Computed values

We ran DFT (r2SCAN) on YMg4Zn2 (P42/mnm, #136) and found that its V/N is 21.2 Å3/atom.
We ran DFT (r2SCAN) on YMgPd4In2 (R-3m) and found that its modulus of elasticity in shear is 35.1 GPa, its E-modulus is 95.6 GPa, its Poisson ratio is 0.36, its ρ is 8.88 g cm⁻³, its K is 114 GPa and its universal anisotropy factor A_U is 1.0.
When Hf3Zr3AlSb2 (P-62m) is calculated with DFT (r2SCAN), the reflectivity (450 nm) is 42 %, the reflectivity (550 nm) is 55 %, the reflectivity (633 nm) is 57 % and the reflectivity (650 nm) is 58 %.
We ran DFT (r2SCAN) on Ni3Cu2Ge (Cmmm, #65) and found that its interband contribution to ε_2 at 0.5 eV is 65, its interband contribution to ε_2 at 0.75 eV is 41, its interband contribution to ε_2 at 1 eV is 33, its interband contribution to ε_2 at 1.25 eV is 32, its interband contribution to ε_2 at 1.5 eV is 28 and its interband contribution to ε_2 at 2 eV is 20.
When MnScInS4 (Imma, #74) is calculated with DFT (r2SCAN), the modulus of elasticity in shear is 27.7 GPa, the E-modulus is 74.1 GPa, the Poisson ratio is 0.34, the ρ is 3.73 g cm⁻³, the K is 76.5 GPa and the universal anisotropy factor A_U is 0.86.
When KUTaO6 (Imma, #74) is calculated with r2SCAN + spin-orbit coupling, the r2SCAN E_g w/ SOC is 1.70 eV.
When CaMg6Si2 (P4/mmm, #123) is calculated with DFT (r2SCAN), the hyperbolic window width is 0.00 eV and the mean ε2 over 800–2500 nm (interband only, no Drude term) is 31.
We ran DFT (r2SCAN) on Pd5Zn2Al (Pbam, #55) and found that its EFG V_zz (Zn) is 1.43 ×10²¹ V/m², its zinc electric field gradient (EFG) asymmetry parameter is 0.50, its unsigned quadrupole coupling constant (QCC) of Zn is 4.22 MHz, its frequency of the uppermost Zn NQR line is 1.21 MHz, its EFG V_zz (Al) is 1.46 ×10²¹ V/m² and its aluminum electric field gradient (EFG) asymmetry parameter is 0.65.